We ran transition-state theory on r²SCAN+rVV10 (no better than guessing on published processes) on the initial uptake of RuO4 after the inhibitor trimethoxy(propyl)silane (100 Pa; a layer with a one-molecule gap in each cell wherever it stays) on clean Ru(0001) vs. SiOCH modelled as methylated a-SiO2 with 2.8 Si-CH3/nm² and 1.4 OH/nm² (P_prec = 10 Pa) (remark: this method missed its lab check on sticking probabilities; first steps on ideal surfaces, not a film's selectivity; one patch of a glass that a learned potential made; the slab may have a lower form; this approach missed its lab check on selectivity; uptake on Ru(0001) may be too high; uptake on SiOCH may be too low) and found that its log10 of the ratio of the uptake rate on Ru(0001) to that on SiOCH at 150 °C is 13.2, its log10 of the ratio of the uptake rate on Ru(0001) to that on SiOCH at 250 °C is 11.5 and its log10 of the ratio of the uptake rate on Ru(0001) to that on SiOCH at 350 °C is 10.2.